Ca3Cu2Zn2Sb4 in P-3m1, Ga substituting for Zn, 1 in 6 / HSEsol / D(E) averaged from about 0.4 eV below to about 0.4 eV above EF: 0.118 states/eV per atom
AlAuHf in P-6m2, No. 187, (11-20) slab, 11.0-Å-thick slab / PBEsol / surface energy: 1.91 J m⁻²
Zn2Hg3Mg2Te7 in P1, No. 1, indium-on-zinc substitution (In_Zn) (site 1 of 2), site fraction 1/4 / HSE06 (remark: doubtful: it includes the strain energy of another functional's geometry) / ΔE_sub: 1.08 eV
PdRbCsH2 in Cmcm, No. 63 / HSE06 / incompressibility: 14 GPa
cubic inverse perovskite Ca3GeO, chlorine-on-germanium substitution (Cl_Ge), site fraction 1/8 / r2SCAN (remark: doubtful: the k-mesh, or the interpolation on it, may be too coarse) / ΔE_sub: 1.12 eV
VMo2 in Cmcm, (010) surface, 13.0 Å film / r²SCAN+D3(BJ) / surface energy: 3.64 J m⁻²
NbLiO3 in Pm, No. 6, hafnium-on-niobium substitution (Hf_Nb), site fraction 1/6 / revM06 / calculated electronic gap between occupied and empty levels: 4.375 eV / M_tot per cell: 1 Bohr magnetons / maximum local spin moment: 0.732 Bohr magnetons
AlPd5Hf in P4/mmm, No. 123, titanium-on-hafnium substitution (Ti_Hf), 25% Ti substitution / MS-PBEl / D(E) averaged from about 0.4 eV below to about 0.4 eV above EF: 0.246 states/eV per atom
GaZn3Ag4Ba2 in C222, No. 21, lithium-on-silver substitution (Li_Ag) (site 1 of 3), site fraction 1/12 / PET-OMAD-S (machine-learned potential) (remark: doubtful) / ΔE_sub: 0.10 eV
Ni4Sc8Zn3Li in I4/mmm, No. 139 / PBEsol / D(E) averaged from about 0.4 eV below to about 0.4 eV above EF: 0.741 states/eV per atom / mixing enthalpy with respect to P4/mmm LiSc2Ni and P4/mmm ZnSc2Ni: -6.749 meV atom⁻¹
NaCu2H2Se2O10 in C2/m, neutral Cu vacancy, 34-atom cell, from the pure elements / PBEsol / energy of formation: 3.95 eV
Si2CN4 in Aea2, No. 41, tin-on-carbon substitution (Sn_C), site fraction 1/4 / vdW-DF3-opt1 (remark: doubtful: it includes the strain energy of another functional's geometry) / ΔE_sub: 3.44 eV
Al2Cu4TiSc in I4_1/amd, No. 141 / PBEsol / volume per atom: 13.8 Å3/atom
TaMo2WS8 in Imm2 / r²SCAN+D3(BJ) / D(E) averaged from about 0.4 eV below to about 0.4 eV above EF: 0.229 states/eV per atom / mixing enthalpy with respect to P-6m2 TaMoS4 and P-6m2 MoWS4: -0.265 meV atom⁻¹
Ir5TaHf2 in Pbam, No. 55 / HSE06 / calculated VBM–CBM gap: 0.00 eV
LuSn2, (001) film, about 8 Å thick, with Sc for the outermost Lu / HSE12s / work function φ: 4.10 eV
GaZn2CuY4 in R-3m, No. 166, (11-20) slab, 4.9-Å-thick slab / r2SCAN / average nearest-neighbor distance ⟨dNN⟩: 2.887 Å / height difference between the highest and lowest nuclei in the film: 2.732 Å / minimum atomic pair distance r_min: 2.750 Å
beta-Ga2Se3 in Cc, Sc substituting for Ga (site 2 of 2), 1 in 20 / HSE06 / calculated maximum bandgap in the neighbourhood of the Fermi energy: 2.178 eV / calculated electronic gap between occupied and empty levels: 2.178 eV; vs expt.: undoped Ga2Se3 (β, Cc): band gap 1.98 eV (300 K, electrical)
PdCa2 in P-62m, No. 189, (10-10) slab, 20.5-Å-thick slab / r²SCAN+SOC (remark: doubtful: it includes the strain energy of another functional's geometry) / surface energy: 0.51 J m⁻²
Co2Ir3W in C2/m, No. 12 / PBEsol / incompressibility: 313 GPa
Pd6SnBi2 in Cm, Ge substituting for Sn, 1 in 4 / BEEF-vdW / D(E) averaged from about 0.4 eV below to about 0.4 eV above EF: 0.388 states/eV per atom
Sn2HfGeO8 in P-4m2, No. 115 / evGW0@r²SCAN / calculated maximum bandgap in the neighbourhood of the Fermi energy: 3.916 eV / calculated electronic gap between occupied and empty levels: 3.916 eV
ThLi2K2S4 in C2/m, No. 12, (010) slab, 6.2-Å-thick slab / PBEsol / electron affinity χ: 1.57 eV
wurtzite MgSe in P6_3mc, No. 186, iridium-on-magnesium substitution (Ir_Mg), site fraction 1/36 / r2SCAN / M_tot per cell: 3 Bohr magnetons / maximum local spin moment: 1.737 Bohr magnetons
Al4InCuO8 in F-43m, No. 216, neutral fluorine interstitial (F_i), 28 atoms per supercell, pure elements as reference / PBEsol+D3 (remark: doubtful: it includes the strain energy of another functional's geometry) / energy of formation: -0.46 eV
Pd3Mg2Sb, (11-20) thin film, film thickness ~9 Å, plane indexed on the ordered lattice, Li replacing the outermost Mg atoms / PBEsol / work function φ: 4.30 eV
Mg3Se2Te in Cc, No. 9, (010) slab, 13.0-Å-thick slab / HSE06 / electron affinity χ: 3.23 eV
ordered Ga0.125Al0.875As0.5Sb0.5 in R3, No. 146, neutral gallium-on-arsenic antisite (Ga_As) (next to 3 Al and 1 Ga), 32 atoms per supercell, pure elements as reference / SevenNet-0 (machine-learned potential) / energy of formation: 0.98 eV
InAg2MgBa in I-4m2, No. 119 / PET-MAD-S 1.6 (machine-learned potential) / lowest ω_opt(Γ) (< 0 if imaginary): 71.89 cm⁻¹
Pt3Te2 in R32, No. 155 / r2SCAN / volume per atom: 21.3 Å3/atom
TiIrO4 in Pmn21, neutral O vacancy (next to 2 Ir and 1 Ti), 48-atom cell / r2SCAN / average outward relaxation of the first-neighbor shell around the defect: -0.002 Å / maximum displacement of a host atom from its unrelaxed position: 0.188 Å
Ag3Au2 in Immm, No. 71, (010) slab, 8.2-Å-thick slab / r²SCAN+rVV10 / work function φ: 4.52 eV